Formula; System; Method; N-C bond distance [Å]; N-Si bond distance [Å]; Height above the topmost non-hydrogen atom of the adsorbate-free surface [Å]
clean monoclinic HfO₂(1̄11) slab; N atom (bonded to 2 C and Si) of intact adsorbed SiH(NMe2)3, coverage 0.76 × 10¹⁴ cm⁻²; r²SCAN+rVV10; 1.45; 1.75; 2.8